Computed values

r2SCAN+rVV10 predicts that C2H4 on free-standing single-layer h-BN (intact molecule, surface coverage 0.74 nm^-2) has a min. nonbonded d(C···B), C in adsorbate, B in surface of 3.36 Å, a largest C-H bond length change, adsorbed minus free molecule of 0.001 Å and a largest Δd(C-C) on adsorption of 0.000 Å.